{"compound": "MoSeO4", "space_group": "P2/m", "system": "under 7.5 GPa pressure", "method": "PBEsol", "lattice parameter a [Å]": 4.543, "b lattice parameter [Å]": 3.215, "lattice parameter c [Å]": 4.544, "ρ_calc [g/cm^3]": 5.978, "mean NN distance [Å]": 1.954, "shortest Se–neighbor distance in the first coordination shell [Å]": 1.995}
{"compound": "TlGaSeTe", "space_group": "P-6m2", "method": "PET-MAD-S 1.6+D3(BJ) (machine-learned potential)", "bulk modulus K [GPa]": 28}